With rev-vdW-DF2, we obtain for a sheet of GeBrI (space group P3m1) (3 layers) (remark: doubtful) an IP of 5.36 eV.

With PET-MAD-S 1.6 (machine-learned potential), we obtain for a (010)-oriented surface of orthorhombic Mo2C (dimolybdenum carbide) (space group Pbcn) (12.1 Å film) a surface energy σ of 3.11 J m⁻².

With DFT-PBEsol, we obtain for rhombohedral Pt3Te3SeS2 (space group R3) a density of 9.845 g/cm^3, a mean NN distance of 2.541 Å, an a-axis length of 6.675 Å, a lattice parameter c of 14.57 Å, a mean Se–neighbor distance (3 nearest neighbors) of 2.576 Å and a mean Te–neighbor distance (3 nearest neighbors) of 2.631 Å.

Calculations on orthorhombic MnFe3 (space group Cmmm) with DFT (LDA) (remark: doubtful: it includes the strain energy of another functional's geometry) yield an E_f of 0.06 eV atom⁻¹.

With DFT-PBEsol, we obtain for Cl-site Se in KCl (potassium chloride) (1 in 16) a total spin moment m_s of the cell of 1 μ_B and a largest local spin magnetic moment μ_spin of 0.350 μ_B.

With DFT-PBEsol, we obtain for a sheet of Sn3Ge3H2 (with Br for the outermost H) a mean NN distance of 2.489 Å, a thickness d from the bottommost to the topmost atom of 14.18 Å and a substituent–host nearest-neighbor distance in the film of 2.346 Å.

With DFT (LDA), we obtain for O-site P (3-fold site) in monoclinic Mg2C2O3Se3 (space group C2) (1 in 9) (remark: doubtful: it includes the strain energy of another functional's geometry) a substitutional energy of 5.26 eV.

With DFT (LDA), we obtain for the (010) surface of CsI3 (space group Pnma) (10.2 Å film) a CBM depth below vacuum of 4.13 eV.